DFT results

an O vacancy near the interface of monoclinic HfO2(001) on amorphous SiO2, 3.4 Å into the monoclinic HfO2 from interface 1, at a site bonded to 3 Hf by HISS (remark: one site in one model; a metastable level in HSE06; the defect moves or rebonds away from this site; a nearby site is lower; a lower state of another sort isn't counted; the same calculation in HSE06 missed its lab check) → Et − EV (+2/+1, m-HfO₂) 5.40 eV